First-principles data

Task: estimate the ωB97M-V/SMD//B3LYP-D4 result for the intermediate state in In-N bond cleavage by HF(aq) in InN modeled as the cluster In(OH)2(H2O)-NH2 (3 further explicit waters, etchant at 1 mol/L, a path on which the metal first binds the new group; at this point: with the bond whole and a new group other than water on the metal).
Answer: In-N Wiberg bond order (bond to the leaving group) 0.33, IAO atomic charge at the In centre 1.59 e, charge of the departing N atom in the intrinsic atomic orbital basis -0.81 e and WBI(In–F, new bond) 0.41